Q: What does harmonic transition-state theory on optB88-vdW//rev-vdW-DF2 give for Si₂H₆* → SiH₃SiH₂* + H* over Si-terminated NbSi₂(101̄2) in the presence of 3.9 N(CH₃)₂ per nm² (A = 1.53 nm²) (remark: the same calculation in rev-vdW-DF2 missed its lab check on clean surfaces' barriers; the surface itself rearranges; the layer rearranges into a higher form than its reference, and a lower one may exist; an adsorbed state may be short-lived)?
A: The lg(k_rev/s⁻¹) at 300 °C, site-normalised, unit coverages is 5.9.

Q: What does r²SCAN give for an In atom (bonded to 6 O at 2.14 to 2.31 Å) (the lower in coupling of 2 such) in amorphous In-Ga-Zn-O (In:Ga:Zn = 10:1:1) (pristine, quenched model 7) (remark: such values missed their lab check, which had only other elements; a learned potential made the glass)?
A: The C_Q (e²qQ/h) of ¹¹⁵In is 169 MHz and the EFG tensor asymmetry is 0.82.

Task: estimate the transition-state theory on RPBE result for an isolated Ir adatom at the A step of stepped Ni(111) (square microfacet) (remark: the same calculation in r2SCAN+rVV10 missed its lab check on barriers; only a scale, as the barrier is under 3 kT).
Answer: on-terrace surface-diffusion hopping rate per path at 25 °C 3.9e+11 s⁻¹, on-terrace surface-diffusion hopping rate per path at 100 °C 5.3e+11 s⁻¹, on-terrace surface-diffusion hopping rate per path at 250 °C 7.7e+11 s⁻¹ and on-terrace surface-diffusion hopping rate per path at 400 °C 9.4e+11 s⁻¹

Q: What does r2SCAN+rVV10 give for a RuAl(001)/PbTiO₃(001)/RuAl(001) capacitor (P4mm film, Ru-terminated electrodes) under short-circuit boundary conditions (thickness 16 cation planes, TiO₂ at the lower interface and PbO at the upper, CsCl-type RuAl electrodes at the film's in-plane lattice constant, abrupt interfaces, one domain, P↑ pointing at the top interface, planes counted from the bottom, the interface P points away from) (remark: not checked against measurements; the electrode is strained by up to 8.0%)?
A: The layer-resolved out-of-plane cation–anion polar shift (cation layer 1) is 0.34 Å, the layer-resolved out-of-plane cation–anion polar shift (cation layer 2) is 0.44 Å, the layer-resolved out-of-plane cation–anion polar shift (cation layer 3) is 0.33 Å, the layer-resolved out-of-plane cation–anion polar shift (cation layer 4) is 0.46 Å, the layer-resolved out-of-plane cation–anion polar shift (cation layer 5) is 0.33 Å and the layer-resolved out-of-plane cation–anion polar shift (cation layer 6) is 0.46 Å.

Task: estimate the r²SCAN result for the Re_Mg defect in MgO (total magnetic moment 3 μB for q = +2 and 2 μB for q = +1) (remark: such values missed their lab check).
Answer: lattice relaxation energy in charge state +2, starting from the relaxed structure of charge state +1 1.18 eV, dimensionless Huang–Rhys coupling constant S for the defect relaxing in charge state +2 from its charge +1 geometry 15, effective harmonic phonon energy of the q = +2 potential energy curve in the +2/+1 configuration coordinate diagram 78 meV, lattice relaxation energy in charge state +1, starting from the relaxed structure of charge state +2 1.17 eV, dimensionless Huang–Rhys coupling constant S for the defect relaxing in charge state +1 from its charge +2 geometry 15 and effective harmonic phonon energy of the q = +1 potential energy curve in the +2/+1 configuration coordinate diagram 76 meV

Q: What does HSE give for Au migration by the interstitial mechanism in wurtzite ZnO (space group P63mc) (path: the lowest for long-range travel, charge +1) (remark: a rival form or path lies close; not checked against measurements)?
A: The lowest eigenvalue of the saddle-point elastic dipole tensor relative to the orientation-averaged ground state (positive for lattice expansion) is -2.5 eV, the second-largest eigenvalue of the migration dipole tensor P_sad − ⟨Pgs⟩, ground state averaged over its orientations, positive sign for dilation is -0.2 eV and the ΔP_max, largest principal elastic dipole of the transition state after subtracting the orientation-averaged ground-state dipole (positive for dilatation of the crystal) is 2.2 eV.

Q: What does transition-state theory on r2SCAN+rVV10 give for a V adatom on Pt(111) (remark: this method missed its lab check on barriers; functionals disagree on its spin)?
A: The k_hop per path along the easiest direction (T = 25 °C) is 8.3e+08 s⁻¹, the k_hop per path along the easiest direction (T = 100 °C) is 4.3e+09 s⁻¹, the k_hop per path along the easiest direction (T = 250 °C) is 2.9e+10 s⁻¹ and the k_hop per path along the easiest direction (T = 400 °C) is 8.2e+10 s⁻¹.

Task: estimate the r²SCAN result for an H atom (neighbours Zn at 1.58 Å (which has 3 O); nearest O at 2.69 and 2.85 Å) at an O vacancy holding one H (charge -1; as H on metal; the missing O was bonded to 2 In and 2 Zn; nearest metals Zn at 2.1 Å, In at 2.2 Å, In at 2.3 Å, Zn at 2.8 Å and Zn at 3.0 Å) in amorphous In-Zn oxide (In:Zn = 1:3) (remark: such values missed their lab check, which had only other elements; a learned potential made the glass; it may ionize in a larger cell; metals trap two of the electrons, and in HSE06 such forms are almost never as stable as charge +1).
Answer: ²H QCC (C_Q) 0.064 MHz and EFG tensor asymmetry 0.06

Task: estimate the HSE06 ΔSCF on r2SCAN+rVV10 geometries result for an N atom (in C11H24N3Zr; bonded to H, 2 C and Zr; donating an H bond to O) of reacted ZrCp(NMe2)3 (turned into C11H24N3Zr (with H from the slab, on O)) on α-cristobalite SiO2(101) with 4.9 single silanols per nm² (coverage 0.61 per nm²) (remark: not checked against measurements; other products may be lower).
Answer: nitrogen 1s core-level binding-energy shift relative to gas-phase CpZr(NMe2)3 N bonded to 2 C and Zr, averaged over 3 atoms 2.62 eV

Task: estimate the PBEsol ΔSCF on r2SCAN+rVV10 geometries result for a C atom (bonded to 3 H and Si; one of 3 alike) of intact adsorbed SiHMe3 on pristine Si₀.₅Ge₀.₅(100) with buckled dimers in a p(2×2) arrangement (adsorbed at a surface density of 0.82 × 10¹⁴ per cm²) (remark: its lab check passed, but had no case like this; one random arrangement of the alloy).
Answer: binding energy Eb of the carbon 1s level with respect to the vacuum level of the surface without adsorbates (calibrated to one measured line) 289.41 eV

Q: What does r2SCAN ΔSCF on r2SCAN+rVV10 geometries give for a surface Hf atom (bonded to 4 O and 2 H, and to Si of the adsorbate; 0.8 Å below the adsorbate-free surface's top heavy atom) beside intact adsorbed Si2H6 on pristine monoclinic HfO₂(001) (adsorbed at a surface density of 0.95 × 10¹⁴ per cm²) (remark: its lab check passed, but had no case like this; the surface is metastable, as it has a lower form; its calibration, in a metal, may not carry over; at best metastable, as a reacted form is lower; a bond of the surface opens; less sure for a transition metal in a compound)?
A: The binding energy Eb of the hafnium 4f7/2 level with respect to the vacuum level of the surface without adsorbates (calibrated to one measured line) is 21.94 eV.

Q: What does HSE give for the (Fᵢ–Mg_In) defect complex in bixbyite In₂O₃ (space group Ia3̄) (charge -1, spin 1/2, on the In site with 6 O at a mean 2.18 Å, about C1 symmetry, nucleus: In with 5 O at 2.12 to 2.20 Å and 1 F at 2.13 Å, 3.11 Å from the atom with the most spin) (remark: a lower, rearranged state exists; the isotropic part lacks core polarization)?
A: The A(¹¹⁵In) principal value (smallest in magnitude) is -15.4 MHz, the principal ¹¹⁵In hyperfine coupling constant of intermediate magnitude is -15.8 MHz and the largest-magnitude principal value of the ¹¹⁵In hyperfine tensor is -16.3 MHz.